a-InGaZnO₄ model prepared by cooling at 3 K/ps, Zn atom (bonded to 4 O; 3.52 Å from the defect) at interstitial H (charge -1; as H on metal; nearest metals Zn at 1.6 Å, Zn at 1.8 Å, Ga at 3.0 Å, Zn at 3.4 Å and Zn at 3.4 Å) by DFT-r2SCAN (remark: not checked against measurements; a learned potential made the glass; usually not the lowest form at this charge; includes a lasting rearrangement of the glass; without the cell's charged background, about 0.2 eV higher per unit of positive charge; with the core hole its sign may differ) => initial-state chemical shift of the Zn 1s binding energy from its mean in the defect-free film 0.24 eV, ΔEB(Zn 1s, initial state) with respect to the same site in the defect-free cell 0.08 eV
amorphous mixed oxide of indium, gallium and zinc in the atomic proportions 1:1:4, Zn atom (bonded to 4 O; 2.74 Å from the defect) at interstitial H (charge -1; as a hydroxyl; nearest metals Ga at 2.5 Å, Zn at 2.6 Å, Zn at 2.6 Å, In at 2.6 Å and Zn at 2.7 Å) by DFT-r2SCAN (remark: not checked against measurements; a learned potential made the glass; it may ionize in a larger cell; metals trap two of the electrons, and in HSE06 such forms are almost never as stable as charge +1; without the cell's charged background, about 0.2 eV higher per unit of positive charge; with the core hole its sign may differ) => initial-state chemical shift of the Zn 1s binding energy from its mean in the defect-free film -0.14 eV, ΔEB(Zn 1s, initial state) with respect to the same site in the defect-free cell 0.13 eV
amorphous Ga-Zn mixed oxide with a molar Ga-to-Zn ratio of 1:1, Zn atom (neighbours O at 1.89, 1.98, 2.01 and 2.12 Å; nearest metal Zn at 2.80 Å), melt-quench model no. 2, without defects by DFT-r2SCAN (remark: not checked against measurements; a learned potential made the glass) => initial-state chemical shift of the Zn 1s binding energy from its mean in the defect-free film -0.03 eV
amorphous In-Zn mixed oxide with a molar In-to-Zn ratio of 1:3, Zn atom (bonded to 5 O; 3.42 Å from the defect) at an O vacancy holding two H (charge 0; as two H on metals; the missing O was bonded to 1 In and 3 Zn; nearest metals Zn at 1.9 Å, Zn at 2.1 Å, Zn at 2.2 Å, In at 2.3 Å and Zn at 3.0 Å) by DFT-r2SCAN (remark: not checked against measurements; a learned potential made the glass; with the core hole its sign may differ) => initial-state chemical shift of the Zn 1s binding energy from its mean in the defect-free film -0.28 eV, ΔEB(Zn 1s, initial state) with respect to the same site in the defect-free cell 0.02 eV